When Cd2Zn2TeSe3 [C2] is calculated with HSEsol (remark: without LO-TO splitting), the highest optical phonon frequency at Γ is 215 cm⁻¹.
We ran r²SCAN on inverse perovskite Sr3GeO [Pnma, No. 62] (remark: without LO-TO splitting) and found that its highest optical phonon frequency at Γ is 363 cm⁻¹.
When monoclinic PbMg7Hg8O16 [C2/m, No. 12] is calculated with r²SCANh (remark: without LO-TO splitting), the highest optical phonon frequency at Γ is 712 cm⁻¹.
When Sc6WO12 [R-3] is calculated with HSE (remark: without LO-TO splitting), the highest optical phonon frequency at Γ is 859 cm⁻¹.
We ran HSE on thorite (ThSiO4) (remark: without LO-TO splitting) and found that its highest optical phonon frequency at Γ is 928 cm⁻¹.
When triclinic Ag4Hg3Sn2Se9 [P1, No. 1] is calculated with r²SCAN (remark: without LO-TO splitting), the highest optical phonon frequency at Γ is 231 cm⁻¹.
When rhombohedral Y3ScO6 [R-3, No. 148] is calculated with r²SCAN (remark: without LO-TO splitting), the highest optical phonon frequency at Γ is 636 cm⁻¹.
We ran HSE on monoclinic V2O3(SeO4)2 [C2/c, No. 15] (remark: without LO-TO splitting) and found that its highest optical phonon frequency at Γ is 1156 cm⁻¹.
When orthorhombic Ag2GeS3 [Cmc21, No. 36] is calculated with r²SCAN (remark: without LO-TO splitting), the highest optical phonon frequency at Γ is 415 cm⁻¹.
We ran r²SCAN on tetragonal AcNbO4 [I41/a, No. 88] (remark: without LO-TO splitting) and found that its highest optical phonon frequency at Γ is 814 cm⁻¹.
When monoclinic ZrSnO4 [P2/c, No. 13] is calculated with r²SCAN (remark: without LO-TO splitting), the highest optical phonon frequency at Γ is 749 cm⁻¹.
When rhombohedral MgMnO3 [R-3, No. 148] is calculated with HSE (remark: without LO-TO splitting), the highest optical phonon frequency at Γ is 696 cm⁻¹.
We ran r²SCAN on orthorhombic La(CN2)F [Cmcm, No. 63] (remark: without LO-TO splitting) and found that its highest optical phonon frequency at Γ is 2085 cm⁻¹.
When double perovskite Sr2LaBiO6 is calculated with r²SCAN (remark: without LO-TO splitting), the highest optical phonon frequency at Γ is 623 cm⁻¹.
We ran r²SCAN+U on cubic Mg3NiO4 [Pm-3m, No. 221] (remark: without LO-TO splitting) and found that its highest optical phonon frequency at Γ is 537 cm⁻¹.
When BiTa3O9 [P21/m] is calculated with r²SCAN (remark: without LO-TO splitting), the highest optical phonon frequency at Γ is 961 cm⁻¹.
When stibioclaudetite (SbAsO3) [P21/c] is calculated with r²SCAN+rVV10 (remark: without LO-TO splitting), the highest optical phonon frequency at Γ is 807 cm⁻¹.
When monoclinic LaMoO4 [C2/c, No. 15] is calculated with r²SCAN+U (remark: without LO-TO splitting), the highest optical phonon frequency at Γ is 786 cm⁻¹.
We ran r²SCAN on orthorhombic Ba3CrO6 [Cmc21, No. 36] (remark: without LO-TO splitting) and found that its highest optical phonon frequency at Γ is 917 cm⁻¹.
When orthorhombic CrO3 [Ama2, No. 40] is calculated with r²SCAN (remark: without LO-TO splitting), the highest optical phonon frequency at Γ is 1070 cm⁻¹.
We ran HSE on orthorhombic LaYO3 [Ibca, No. 73] (remark: without LO-TO splitting) and found that its highest optical phonon frequency at Γ is 565 cm⁻¹.
We ran r²SCAN on orthorhombic NdVO3 [Pnma, No. 62] (remark: without LO-TO splitting) and found that its highest optical phonon frequency at Γ is 632 cm⁻¹.
When trigonal Tl4V2O7 [P-3m1, No. 164] is calculated with HSE (remark: without LO-TO splitting), the highest optical phonon frequency at Γ is 920 cm⁻¹.
We ran r²SCAN on orthorhombic Nd3FeO6 [Cmc21, No. 36] (remark: without LO-TO splitting) and found that its highest optical phonon frequency at Γ is 643 cm⁻¹.